[r2SCAN with semicore states] low-density amorphous InGaZnO4 (5.24 g/cm³), O atom (bonded to 1 In and 3 Zn at 1.89 to 2.28 Å), defect-free, quenched sample 2 (remark: such values missed their lab check; a learned potential made the glass): NQCC C_Q for ¹⁷O = -2.14 MHz
[HSE06 ΔSCF on r2SCAN+rVV10 geometries] silylated SiO2 (α-cristobalite, (101) face) with 2.4 –OSi(CH₃)₃ and 2.4 residual OH per nm², O atom (in CH2O2; bonded to H and C; donating an H bond to O) of reacted HCOOH (turned into C2H5O2 (with CH3 from the slab, on Si)), coverage 0.61 per nm² (remark: its lab check passed, but had no case like this; one of several forms of this termination; other products may be lower): binding energy Eb of the oxygen 1s level with respect to the vacuum level of the surface without adsorbates (calibrated to one measured line) = 537.65 eV, O 1s chemical shift referenced to the substrate's own O 1s line = 0.42 eV